DFT results

When Ta segregated at the Σ5 (210)[001] symmetric tilt grain boundary in bcc W (W substitutional site, 1.6 Å off the boundary plane, 1 solute/0.90 nm²) is calculated with r2SCAN (remark: this method missed its lab check), the energy change on moving the solute from a substitutional site in bulk W to the segregation site is -0.25 eV.